Computed values

r2SCAN run on RuMg₂Na₂H₈ (Pbam) finished: C44 = 41.1 GPa, C55 = 24.8 GPa, C66 = 25.4 GPa
r2SCAN run on tetragonal yttrium fluorosulfide finished: C11 = 192 GPa, C12 = 76.7 GPa, C13 = 78.1 GPa, C33 = 176 GPa, C44 = 59.4 GPa, C66 = 79.6 GPa
r2SCAN+rVV10 run on Ca2ScHfBi4 (P2/m) finished: C44 = 40.1 GPa, C55 = 39.4 GPa, C66 = 27.4 GPa, C15 = -18.4 GPa, C25 = 18.5 GPa, C35 = -0.4 GPa
r2SCAN+rVV10 run on Hg₂SiF₅ (Cm) finished: C11 = 64.0 GPa, C12 = 25.9 GPa, C13 = 12.3 GPa, C22 = 35.6 GPa, C23 = 24.3 GPa, C33 = 29.1 GPa
r2SCAN run on Ru₂HoSiC (Cmcm) finished: C44 = 67.8 GPa, C55 = 112 GPa, C66 = 80.4 GPa
r2SCAN run on ordered Hf₀.₅Zr₀.₅ZnGa (P-3m1) finished: C11 = 242 GPa, C12 = 61.5 GPa, C13 = 85.3 GPa, C33 = 179 GPa, C44 = 105 GPa, C14 = -0.6 GPa
r2SCAN+U run on Co₄La₂Ba₂O₁₁ (P2/m) finished: C11 = 233 GPa, C12 = 84.4 GPa, C13 = 81.4 GPa, C22 = 244 GPa, C23 = 114 GPa, C33 = 218 GPa
r2SCAN+rVV10 run on PtY₆I₁₀ (P-1) finished: C45 = 1.1 GPa, C46 = -1.3 GPa, C56 = -0.3 GPa